## amorphous InGaZnO4 of low density (4.75 g/cm³), In atom (with a share of the trapped electrons; neighbours O at 2.15, 2.18 and 2.19 Å; nearest metal Ga at 2.77 Å; 1.6 Å from the defect) at an O vacancy (charge 0; the missing O was bonded to 1 In and 1 Ga; nearest metals In at 1.6 Å, Ga at 1.6 Å, In at 3.2 Å, Zn at 3.6 Å and Ga at 3.8 Å)
HSE06 ΔSCF on r²SCAN geometries results
remark: not checked against measurements; a learned potential made the glass
In 3d binding energy relative to the average for indium in the defect-free film: 0.19 eV